Simulation summary

With vdW-DF3-opt1, we obtain for a substitutional Pt impurity (Pt_{V}) in vanadium (No. 229) (3.12% Pt-doped) a near-Fermi-level density of states (DOS, window half-width ≈ 0.4 eV) of 1.449 states/eV per atom.
With DFT-PBEsol, we obtain for the (010) surface of NiYb (No. 62) (11.7 Å thick) a work function of 3.26 eV.
With SevenNet-0 (machine-learned potential), we obtain for Ti4Fe4CoIr3In4 (No. 215) a mean atomic volume of 15.0 Å³/atom.
Calculations on the (010) surface of HfTiMo2N4 (No. 12) (5.8 Å thick) with HISS yield a work function of 2.90 eV.
With vdW-DF, we obtain for a neutral Ag monovacancy (V_{Ag}) (5-fold site) in LaAg2Al2 (No. 129) (40-atom simulation cell, with respect to the elemental phases) (remark: doubtful: it includes the strain energy of another functional's geometry) a formation enthalpy of 0.45 eV.
With DFT-HSE06, we obtain for a neutral Si vacancy in SrRh2SiGe (I4mm) (25-atom cell) a near-Fermi-level density of states (DOS, window half-width ≈ 0.4 eV) of 0.310 states/eV per atom.
With optB86b-vdW, we obtain for the (001) surface of MnAu2Sn6 (No. 71) (14.3 Å thick) (remark: doubtful: it includes the strain energy of another functional's geometry) a surface energy σ of 0.61 J/m².
Calculations on the (10-10) surface of Zr6CuAs2 (P-62m) (12.8 Å film) with DFT-r2SCAN yield a surface energy σ of 1.69 J/m².
Calculations on a Se dopant on a Te site (Se_{Te}) (6-fold site) in Sn2Sb2STe4 (No. 164) (1/16 substitution) with r²SCAN+rVV10 yield a unit cell dimension a of 4.279 Å, a lattice parameter c of 17.27 Å, an average distance from the dopant site to its 6 nearest neighbors of 3.052 Å and a relative variation of the volume per atom of -0.622 %.
With HSE06+D3(BJ), we obtain for Cu3AgBr2Cl6 (No. 8) (remark: doubtful: a missing or small moment may come from starting with too little spin, or none) a magnetic moment of 0.22 Bohr magnetons per atom.
Calculations on Li14Cu2O9 (No. 147) with DFT-HSE06 (remark: doubtful: it includes the strain energy of another functional's geometry) yield a ΔH_f of -1.64 eV per atom.
Calculations on a Si dopant on a Rh site (Si_{Rh}) in L12 NbRh3 (16.7% Si-doped) with vdW-DF-cx yield a near-Fermi-level density of states (DOS, window half-width ≈ 0.4 eV) of 0.826 states/eV per atom.
With DFT-r2SCAN, we obtain for the (101) surface of HfTiCu (P4/mmm) (11.7 Å film) a mean NN distance of 2.715 Å, a film thickness t from the outermost nuclear positions of 10.54 Å and a smallest interatomic separation of 2.625 Å.
Calculations on Zr3ON (R3c) with WC yield a near-Fermi-level density of states (DOS, window half-width ≈ 0.4 eV) of 0.453 states/eV per atom.
Calculations on the (101) surface of Nb4ZnSi (P4/mcc) (3.9 Å film) with PET-OMAD-S (machine-learned potential) yield a surface energy σ of 2.27 J/m².
Calculations on the (10-10) surface of La3IrSn3Ge2 (No. 189) (6.6 Å thick) with BLYP yield a near-Fermi-level density of states (DOS, window half-width ≈ 0.2 eV) of 0.558 states/eV per atom.
Calculations on an In dopant on a Zn site (In_{Zn}) in RuZn6 (No. 225) (1/24 substitution) with DFT-r2SCAN yield a near-Fermi-level density of states (DOS, window half-width ≈ 0.4 eV) of 0.349 states/eV per atom.
With DFT-r2SCAN, we obtain for a neutral O interstitial (O_{i}) in Ni3Sb (No. 223) (32 atoms/cell) (remark: doubtful: the average over energy may be far from the value at the Fermi level itself, and can even change the other way) a near-Fermi-level density of states (DOS, window half-width ≈ 0.4 eV) of 0.887 states/eV per atom.
Calculations on chromium dibromide (No. 136) with PBEsol+DMFT yield a maximum dynamically screened moment of a d shell in the paramagnetic state of 4.001 μ_B and a largest instantaneous d-electron local moment of 4.062 μ_B.
Calculations on the (100) surface of CdHgOSe (Pca21) (6.7 Å film) with DFT-HSE06 yield an ionisation energy of 5.95 eV.
Calculations on the (100) surface of Cu2InAlTe4 (No. 121) (6.1 Å thick) with WC yield an ionisation energy of 4.55 eV.
Calculations on the (100) surface of La2Ni2Ga (No. 15) (13.6 Å thick) with DFT-HSE06 yield a work function of 2.30 eV.
With DFT-r2SCAN, we obtain for an Al dopant on a Si site (Al_{Si}) (next to 5 Ni and 4 Pt) in PtNi3Si2 (No. 99) (1/8 substitution) a substitution energy E_sub of -0.14 eV.
With BEEF-vdW, we obtain for Cu substituting for Ru in RuZnSn4 (I4/mcm) (1 in 4) (remark: doubtful) a near-Fermi-level density of states (DOS, window half-width ≈ 0.4 eV) of 0.420 states/eV per atom.